Relaxed structures from a DFT study of SiH4 adsorbed on Ru/Si-terminated CsCl-type RuSi(110) precovered with 3.1 PF3 per nm²

They can include metastable forms and reference structures, such as a clean host or a free molecule. Learned potentials proposed many of the starting structures, and made any amorphous part.

A slab (F9H4P3Ru32Si33), relaxed in rev-vdW-DF2 with the first 32 atoms held:
81
Lattice="10.1525 0 0 -3.3842 9.5719 0 0 0 27.5" pbc="T T F"
Ru 0.846 1.196 6
Si 3.384 1.196 6
Ru 5.922 1.196 6
Si 8.46 1.196 6
Si 0 3.59 6
Ru 2.538 3.59 6
Si 5.076 3.59 6
Ru 7.614 3.59 6
Ru -0.846 5.982 6
Si 1.692 5.982 6
Ru 4.23 5.982 6
Si 6.768 5.982 6
Si -1.692 8.375 6
Ru 0.846 8.375 6
Si 3.384 8.375 6
Ru 5.922 8.375 6
Si 0 0 8.072
Ru 2.538 0 8.072
Si 5.076 0 8.072
Ru 7.614 0 8.072
Ru -0.846 2.393 8.072
Si 1.692 2.393 8.072
Ru 4.23 2.393 8.072
Si 6.768 2.393 8.072
Si -1.692 4.786 8.072
Ru 0.846 4.786 8.072
Si 3.384 4.786 8.072
Ru 5.922 4.786 8.072
Ru -2.538 7.179 8.072
Si 0 7.179 8.072
Ru 2.538 7.179 8.072
Si 5.076 7.179 8.072
Ru 5.926 1.194 10.086
Si 8.447 1.178 10.138
Ru 2.502 3.616 10.128
Ru -0.808 5.957 10.129
Ru 5.919 8.378 10.086
Ru 0.849 1.194 10.17
Si 3.4 1.213 10.153
Si 0.005 3.596 10.159
Si 5.062 3.571 10.162
Ru 7.61 3.591 10.17
Si 1.695 5.987 10.168
Ru 4.233 5.979 10.172
Si 6.779 6.003 10.153
Si -1.706 8.356 10.163
Ru 0.842 8.377 10.172
Si 3.399 8.396 10.164
Ru 7.629 0.02 12.105
Ru 4.239 2.384 12.102
Ru 7.605 7.183 12.103
Si 5.081 0.036 12.206
Si 1.749 2.369 12.2
Si 6.759 2.37 12.221
Si 3.364 4.765 12.23
Si 8.417 4.832 12.201
Si -0.014 7.152 12.23
Si 5.109 7.196 12.206
Si 6.749 9.556 12.221
Ru -0.836 2.413 12.316
Ru 0.845 4.779 12.259
Ru 5.901 4.774 12.334
Ru 2.558 7.212 12.33
Ru -0.853 9.551 12.334
H 9.078 2.07 13.936
H 0.931 4.917 13.966
Si -0.03 3.549 14.3
P 5.89 4.644 14.538
P 2.725 7.444 14.53
P -0.966 9.499 14.538
H 0.96 2.865 15.181
H -1.005 4.254 15.181
F 4.15 7.42 15.225
F 2.235 8.781 15.224
F 1.029 0.125 15.27
F 6.54 3.399 15.268
F 4.512 4.597 15.315
F -0.546 8.187 15.318
F 3.246 0.965 15.389
F 6.589 5.769 15.393
F 2.009 6.434 15.511

A slab (F9H4P3Ru32Si33), relaxed in rev-vdW-DF2 with the first 32 atoms held:
81
Lattice="10.1525 0 0 -3.3842 9.5719 0 0 0 27.5" pbc="T T F"
Ru 0.846 1.196 6
Si 3.384 1.196 6
Ru 5.922 1.196 6
Si 8.46 1.196 6
Si 0 3.59 6
Ru 2.538 3.59 6
Si 5.076 3.59 6
Ru 7.614 3.59 6
Ru -0.846 5.982 6
Si 1.692 5.982 6
Ru 4.23 5.982 6
Si 6.768 5.982 6
Si -1.692 8.375 6
Ru 0.846 8.375 6
Si 3.384 8.375 6
Ru 5.922 8.375 6
Si 0 0 8.072
Ru 2.538 0 8.072
Si 5.076 0 8.072
Ru 7.614 0 8.072
Ru -0.846 2.393 8.072
Si 1.692 2.393 8.072
Ru 4.23 2.393 8.072
Si 6.768 2.393 8.072
Si -1.692 4.786 8.072
Ru 0.846 4.786 8.072
Si 3.384 4.786 8.072
Ru 5.922 4.786 8.072
Ru -2.538 7.179 8.072
Si 0 7.179 8.072
Ru 2.538 7.179 8.072
Si 5.076 7.179 8.072
Ru 5.974 1.154 10.134
Ru 2.483 3.633 10.132
Ru 4.299 5.93 10.131
Ru -0.796 5.952 10.125
Si 1.703 6.003 10.134
Ru 0.782 8.42 10.13
Ru 5.854 8.413 10.136
Ru 0.859 1.183 10.167
Si 3.403 1.219 10.159
Si 8.459 1.195 10.181
Si -0.007 3.58 10.165
Si 5.071 3.569 10.162
Ru 7.607 3.592 10.172
Si 6.783 6.004 10.157
Si -1.707 8.362 10.158
Si 3.364 8.351 10.16
Ru 4.234 2.41 12.089
Ru 2.532 7.142 12.068
Ru 7.602 7.208 12.084
Si 5.068 -0.001 12.221
Si 1.756 2.376 12.198
Si 6.76 2.384 12.237
Si 3.37 4.769 12.247
Si 8.428 4.851 12.195
Si -0.014 7.164 12.241
Si 5.071 7.167 12.218
Si 6.761 9.557 12.231
Ru -0.812 2.38 12.266
Ru 0.801 4.787 12.323
Ru 5.943 4.78 12.35
Ru -0.819 9.558 12.35
Ru 4.188 9.564 12.348
H 9.204 2.269 13.967
H 1.074 5.087 13.954
Si 0.027 3.633 14.308
P 5.853 4.857 14.559
P 4.142 9.355 14.566
P -0.823 9.538 14.561
H 1.022 2.952 15.187
H -0.961 4.319 15.192
F 3.424 1.032 15.344
F 4.516 5.284 15.29
F 6.825 5.826 15.338
F -0.322 8.256 15.337
F 5.209 8.45 15.304
F 2.857 8.744 15.255
F 1.212 0.161 15.363
F 6.128 3.552 15.403
F 7.672 1.051 15.498

A slab (F9H4P3Ru32Si33), relaxed in rev-vdW-DF2 with the first 32 atoms held:
81
Lattice="10.1525 0 0 -3.3842 9.5719 0 0 0 27.5" pbc="T T F"
Ru 0.846 1.196 6
Si 3.384 1.196 6
Ru 5.922 1.196 6
Si 8.46 1.196 6
Si 0 3.59 6
Ru 2.538 3.59 6
Si 5.076 3.59 6
Ru 7.614 3.59 6
Ru -0.846 5.982 6
Si 1.692 5.982 6
Ru 4.23 5.982 6
Si 6.768 5.982 6
Si -1.692 8.375 6
Ru 0.846 8.375 6
Si 3.384 8.375 6
Ru 5.922 8.375 6
Si 0 0 8.072
Ru 2.538 0 8.072
Si 5.076 0 8.072
Ru 7.614 0 8.072
Ru -0.846 2.393 8.072
Si 1.692 2.393 8.072
Ru 4.23 2.393 8.072
Si 6.768 2.393 8.072
Si -1.692 4.786 8.072
Ru 0.846 4.786 8.072
Si 3.384 4.786 8.072
Ru 5.922 4.786 8.072
Ru -2.538 7.179 8.072
Si 0 7.179 8.072
Ru 2.538 7.179 8.072
Si 5.076 7.179 8.072
Ru 5.974 1.155 10.134
Ru 2.483 3.633 10.132
Ru 4.299 5.93 10.131
Ru -0.796 5.952 10.125
Si 1.703 6.003 10.134
Ru 0.782 8.42 10.13
Ru 5.854 8.413 10.136
Ru 0.859 1.183 10.167
Si 3.403 1.219 10.159
Si 8.459 1.195 10.181
Si -0.006 3.581 10.165
Si 5.071 3.569 10.162
Ru 7.608 3.592 10.172
Si 6.783 6.004 10.157
Si -1.707 8.361 10.158
Si 3.364 8.352 10.16
Ru 4.234 2.41 12.089
Ru 2.533 7.143 12.068
Ru 7.602 7.207 12.084
Si 5.068 -0.001 12.221
Si 1.756 2.376 12.197
Si 6.76 2.383 12.237
Si 3.37 4.769 12.247
Si 8.428 4.851 12.195
Si -0.013 7.164 12.241
Si 5.071 7.166 12.218
Si 6.76 9.556 12.231
Ru -0.811 2.381 12.266
Ru 0.801 4.788 12.323
Ru 5.943 4.779 12.349
Ru -0.819 9.557 12.35
Ru 4.189 9.566 12.349
H 9.204 2.269 13.966
H 1.075 5.087 13.954
Si 0.029 3.632 14.308
P 5.854 4.856 14.558
P 4.142 9.357 14.567
P -0.829 9.537 14.561
H 1.026 2.951 15.185
H -0.958 4.317 15.193
F 3.413 1.034 15.346
F 4.515 5.275 15.291
F 6.822 5.828 15.338
F -0.327 8.257 15.338
F 5.195 8.434 15.304
F 2.848 8.766 15.257
F 1.203 0.156 15.359
F 6.136 3.551 15.403
F 7.692 1.05 15.5

A slab (F9H4P3Ru32Si33), relaxed in rev-vdW-DF2 with the first 32 atoms held:
81
Lattice="10.1525 0 0 -3.3842 9.5719 0 0 0 27.5" pbc="T T F"
Ru 0.846 1.196 6
Si 3.384 1.196 6
Ru 5.922 1.196 6
Si 8.46 1.196 6
Si 0 3.59 6
Ru 2.538 3.59 6
Si 5.076 3.59 6
Ru 7.614 3.59 6
Ru -0.846 5.982 6
Si 1.692 5.982 6
Ru 4.23 5.982 6
Si 6.768 5.982 6
Si -1.692 8.375 6
Ru 0.846 8.375 6
Si 3.384 8.375 6
Ru 5.922 8.375 6
Si 0 0 8.072
Ru 2.538 0 8.072
Si 5.076 0 8.072
Ru 7.614 0 8.072
Ru -0.846 2.393 8.072
Si 1.692 2.393 8.072
Ru 4.23 2.393 8.072
Si 6.768 2.393 8.072
Si -1.692 4.786 8.072
Ru 0.846 4.786 8.072
Si 3.384 4.786 8.072
Ru 5.922 4.786 8.072
Ru -2.538 7.179 8.072
Si 0 7.179 8.072
Ru 2.538 7.179 8.072
Si 5.076 7.179 8.072
Ru 0.787 1.234 10.132
Ru 5.859 1.242 10.13
Si 8.445 1.179 10.134
Ru 7.66 3.553 10.125
Ru 4.172 6.034 10.136
Ru 0.902 8.341 10.134
Ru 5.995 8.328 10.131
Si 3.369 1.172 10.159
Si 0.007 3.599 10.165
Ru 2.555 3.582 10.167
Si 5.084 3.608 10.158
Ru -0.85 5.988 10.172
Si 1.693 5.984 10.181
Si 6.753 5.961 10.157
Si -1.675 8.387 10.162
Si 3.4 8.402 10.16
Ru 7.648 0.018 12.068
Ru 5.89 4.788 12.084
Ru -0.862 9.563 12.089
Si 0.011 0.019 12.247
Si 5.074 0.008 12.221
Si 1.73 2.339 12.198
Si 6.778 2.411 12.241
Si 3.396 4.798 12.231
Si 8.388 4.795 12.195
Si 0.006 7.191 12.237
Si 5.086 7.188 12.218
Ru 4.254 2.372 12.35
Ru 9.289 2.436 12.323
Ru 0.871 4.757 12.266
Ru -2.525 7.161 12.35
Ru 2.53 7.222 12.348
H 9.1 2.077 13.954
H 0.926 4.926 13.967
Si -0.032 3.55 14.308
P 4.269 2.383 14.561
P 7.522 7.222 14.558
P 2.714 7.334 14.566
H 0.942 2.838 15.186
H -1.008 4.252 15.192
F 3.553 1.213 15.343
F 5.644 2.34 15.338
F 6.936 5.981 15.339
F 3.918 6.623 15.304
F 6.669 8.338 15.288
F 2.871 8.749 15.254
F 3.633 3.589 15.363
F -1.31 7.403 15.405
F 1.563 6.783 15.498

A slab (F9H4P3Ru32Si33), relaxed in rev-vdW-DF2 with the first 32 atoms held:
81
Lattice="10.1525 0 0 -3.3842 9.5719 0 0 0 27.5" pbc="T T F"
Ru 0.846 1.196 6
Si 3.384 1.196 6
Ru 5.922 1.196 6
Si 8.46 1.196 6
Si 0 3.59 6
Ru 2.538 3.59 6
Si 5.076 3.59 6
Ru 7.614 3.59 6
Ru -0.846 5.982 6
Si 1.692 5.982 6
Ru 4.23 5.982 6
Si 6.768 5.982 6
Si -1.692 8.375 6
Ru 0.846 8.375 6
Si 3.384 8.375 6
Ru 5.922 8.375 6
Si 0 0 8.072
Ru 2.538 0 8.072
Si 5.076 0 8.072
Ru 7.614 0 8.072
Ru -0.846 2.393 8.072
Si 1.692 2.393 8.072
Ru 4.23 2.393 8.072
Si 6.768 2.393 8.072
Si -1.692 4.786 8.072
Ru 0.846 4.786 8.072
Si 3.384 4.786 8.072
Ru 5.922 4.786 8.072
Ru -2.538 7.179 8.072
Si 0 7.179 8.072
Ru 2.538 7.179 8.072
Si 5.076 7.179 8.072
Ru 0.839 1.202 10.09
Ru 5.864 1.232 10.132
Ru 2.598 3.555 10.131
Ru 7.622 3.585 10.09
Ru -0.897 6.027 10.131
Ru 4.173 6.023 10.149
Ru 0.903 8.335 10.149
Ru 5.976 8.331 10.132
Si 3.367 1.178 10.166
Si 8.463 1.199 10.166
Si -0.003 3.585 10.165
Si 5.095 3.609 10.166
Si 1.675 5.959 10.175
Si 6.757 5.96 10.166
Si -1.68 8.399 10.166
Si 3.402 8.4 10.175
Ru 2.534 0.007 12.109
Ru 7.633 0.025 12.092
Ru 9.303 2.39 12.128
Ru 0.831 4.763 12.091
Ru 5.928 4.786 12.109
Si 5.095 0.006 12.218
Si 3.361 4.772 12.214
Si -0.005 7.152 12.215
Si 5.077 7.198 12.217
Si 10.144 0.019 12.278
Si 1.661 2.386 12.257
Ru 4.232 2.393 12.335
Si 6.788 2.391 12.275
Si 8.464 4.755 12.256
Ru -2.536 7.18 12.334
Ru 2.538 7.182 12.365
P 4.195 2.423 14.552
P -2.498 7.161 14.552
P 2.554 7.184 14.582
H -0.611 2.909 15.161
F 2.849 2.727 15.323
F 5.11 3.453 15.322
F -1.827 5.959 15.327
F -1.769 8.333 15.318
F 4.597 1.129 15.364
F 3.163 5.954 15.367
F 6.299 7.185 15.364
F 1.193 7.276 15.379
F 3.326 8.324 15.351
H 9.562 0.539 15.686
H 7.461 1.759 15.661
Si 8.911 1.843 15.996
H 9.08 2.162 17.443

A slab (F9H4P3Ru32Si33), relaxed in rev-vdW-DF2 with the first 32 atoms held:
81
Lattice="10.1525 0 0 -3.3842 9.5719 0 0 0 25" pbc="T T F"
Ru 0.846 1.196 6
Si 3.384 1.196 6
Ru 5.922 1.196 6
Si 8.46 1.196 6
Si 0 3.59 6
Ru 2.538 3.59 6
Si 5.076 3.59 6
Ru 7.614 3.59 6
Ru -0.846 5.982 6
Si 1.692 5.982 6
Ru 4.23 5.982 6
Si 6.768 5.982 6
Si -1.692 8.375 6
Ru 0.846 8.375 6
Si 3.384 8.375 6
Ru 5.922 8.375 6
Si 0 0 8.072
Ru 2.538 0 8.072
Si 5.076 0 8.072
Ru 7.614 0 8.072
Ru -0.846 2.393 8.072
Si 1.692 2.393 8.072
Ru 4.23 2.393 8.072
Si 6.768 2.393 8.072
Si -1.692 4.786 8.072
Ru 0.846 4.786 8.072
Si 3.384 4.786 8.072
Ru 5.922 4.786 8.072
Ru -2.538 7.179 8.072
Si 0 7.179 8.072
Ru 2.538 7.179 8.072
Si 5.076 7.179 8.072
Ru 0.841 1.201 10.091
Ru 5.864 1.232 10.133
Ru 2.596 3.556 10.132
Ru 7.621 3.586 10.091
Ru -0.897 6.026 10.132
Ru 4.175 6.022 10.149
Ru 0.903 8.335 10.149
Ru 5.974 8.333 10.133
Si 3.367 1.179 10.166
Si 8.464 1.201 10.169
Si -0.004 3.584 10.168
Si 5.095 3.609 10.167
Si 1.676 5.958 10.177
Si 6.758 5.961 10.165
Si -1.68 8.4 10.167
Si 3.402 8.399 10.175
Ru 2.539 0.009 12.111
Ru 7.63 0.025 12.095
Ru 9.306 2.391 12.13
Ru 0.828 4.762 12.097
Ru 5.934 4.788 12.111
Si 5.092 0.006 12.217
Si 3.359 4.77 12.216
Si -0.002 7.151 12.215
Si 5.081 7.197 12.22
Si 10.142 0.024 12.273
Si 1.663 2.388 12.271
Ru 4.235 2.401 12.336
Si 6.795 2.392 12.274
Si 8.465 4.755 12.27
Ru -2.534 7.189 12.335
Ru 2.542 7.178 12.365
P 4.265 2.433 14.554
P -2.474 7.228 14.552
P 2.561 7.198 14.582
F 5.16 3.505 15.291
F -1.729 6.085 15.344
F 3.377 8.314 15.339
F -1.793 8.458 15.272
F 4.757 1.164 15.357
F 2.934 2.678 15.364
F 3.126 5.951 15.371
F 6.339 7.211 15.389
F 1.207 7.345 15.381
H -0.099 1.202 16.672
H 7.646 1.46 16.89
Si 8.953 1.621 17.59
H -1.01 3.051 17.965
H 8.975 0.77 18.813

A slab (F9H4P3Ru32Si33), relaxed in rev-vdW-DF2 with the first 32 atoms held:
81
Lattice="10.1525 0 0 -3.3842 9.5719 0 0 0 25" pbc="T T F"
Ru 0.846 1.196 6
Si 3.384 1.196 6
Ru 5.922 1.196 6
Si 8.46 1.196 6
Si 0 3.59 6
Ru 2.538 3.59 6
Si 5.076 3.59 6
Ru 7.614 3.59 6
Ru -0.846 5.982 6
Si 1.692 5.982 6
Ru 4.23 5.982 6
Si 6.768 5.982 6
Si -1.692 8.375 6
Ru 0.846 8.375 6
Si 3.384 8.375 6
Ru 5.922 8.375 6
Si 0 0 8.072
Ru 2.538 0 8.072
Si 5.076 0 8.072
Ru 7.614 0 8.072
Ru -0.846 2.393 8.072
Si 1.692 2.393 8.072
Ru 4.23 2.393 8.072
Si 6.768 2.393 8.072
Si -1.692 4.786 8.072
Ru 0.846 4.786 8.072
Si 3.384 4.786 8.072
Ru 5.922 4.786 8.072
Ru -2.538 7.179 8.072
Si 0 7.179 8.072
Ru 2.538 7.179 8.072
Si 5.076 7.179 8.072
Ru 0.854 1.191 10.088
Ru 5.981 1.162 10.131
Ru 2.486 3.634 10.132
Ru 7.557 3.63 10.148
Ru -0.793 5.939 10.133
Ru 4.288 5.941 10.149
Ru 0.838 8.38 10.088
Ru 5.863 8.411 10.132
Si 3.382 1.193 10.168
Si 8.48 1.218 10.166
Si -0.011 3.567 10.165
Si 5.059 3.564 10.178
Si 1.706 6.007 10.168
Si 6.788 6.008 10.175
Si -1.69 8.378 10.166
Si 3.366 8.358 10.166
Ru -0.834 2.394 12.107
Ru 4.212 2.369 12.096
Ru -2.522 7.204 12.094
Ru 2.537 7.189 12.109
Ru -0.847 9.57 12.127
Si 6.743 2.377 12.215
Si -1.692 4.806 12.215
Si 3.379 4.758 12.214
Si 5.095 7.184 12.213
Si 0.027 0.002 12.273
Ru 7.618 0.007 12.335
Si 1.696 2.362 12.27
Ru 0.848 4.793 12.337
Si -0.007 7.204 12.275
Si 1.662 9.566 12.272
Ru 5.926 4.786 12.365
P 7.65 0.03 14.551
P 0.874 4.81 14.555
P 5.926 4.81 14.582
F 8.483 1.149 15.291
F 6.769 5.902 15.344
F 1.499 6.053 15.303
F 4.836 8.36 15.345
F 6.309 0.19 15.366
F 6.44 3.548 15.381
F 1.635 3.681 15.353
F -0.484 4.742 15.357
F 4.569 5.007 15.367
H -0.997 7.585 16.749
H 0.544 9.309 17.499
Si -0.436 8.279 17.945
H -1.541 8.933 18.699
H 0.247 7.285 18.819

A slab (F9P3Ru32Si32), relaxed in rev-vdW-DF2 with the first 32 atoms held:
76
Lattice="10.1525 0 0 -3.3842 9.5719 0 0 0 27.5" pbc="T T F"
Ru 0.846 1.196 6
Si 3.384 1.196 6
Ru 5.922 1.196 6
Si 8.46 1.196 6
Si 0 3.59 6
Ru 2.538 3.59 6
Si 5.076 3.59 6
Ru 7.614 3.59 6
Ru -0.846 5.982 6
Si 1.692 5.982 6
Ru 4.23 5.982 6
Si 6.768 5.982 6
Si -1.692 8.375 6
Ru 0.846 8.375 6
Si 3.384 8.375 6
Ru 5.922 8.375 6
Si 0 0 8.072
Ru 2.538 0 8.072
Si 5.076 0 8.072
Ru 7.614 0 8.072
Ru -0.846 2.393 8.072
Si 1.692 2.393 8.072
Ru 4.23 2.393 8.072
Si 6.768 2.393 8.072
Si -1.692 4.786 8.072
Ru 0.846 4.786 8.072
Si 3.384 4.786 8.072
Ru 5.922 4.786 8.072
Ru -2.538 7.179 8.072
Si 0 7.179 8.072
Ru 2.538 7.179 8.072
Si 5.076 7.179 8.072
Ru 0.898 1.153 10.132
Ru 5.979 1.156 10.148
Ru 2.532 3.594 10.089
Ru 7.556 3.624 10.131
Ru 4.289 5.949 10.132
Ru -0.84 5.978 10.089
Ru 0.795 8.419 10.131
Ru 5.865 8.416 10.148
Si 3.397 1.221 10.166
Si 8.478 1.221 10.174
Si 0.002 3.593 10.165
Si 5.059 3.572 10.165
Si 1.689 5.978 10.167
Si 6.787 6.003 10.167
Si -1.703 8.353 10.165
Si 3.367 8.351 10.177
Ru -0.828 2.417 12.092
Ru 4.229 2.402 12.108
Ru 0.844 4.784 12.126
Ru -2.531 7.182 12.109
Ru 2.522 7.154 12.095
Si 0 0.019 12.214
Si 6.787 2.4 12.214
Si 5.053 7.165 12.214
Si 1.687 9.544 12.215
Ru 2.543 0.006 12.333
Si 1.684 2.418 12.271
Si -1.667 4.786 12.272
Si 3.353 4.779 12.268
Ru 5.928 4.788 12.333
Si 0.004 7.148 12.269
Ru 7.614 0.003 12.363
P 2.564 0.039 14.55
P 7.636 0.013 14.581
P 5.932 4.82 14.551
F 3.265 1.246 15.288
F 8.388 1.171 15.341
F 4.617 5.177 15.346
F 6.905 5.812 15.3
F 1.202 0.067 15.35
F 6.275 0.082 15.38
F 6.303 3.511 15.354
F -0.135 8.443 15.359
F 4.887 8.37 15.366
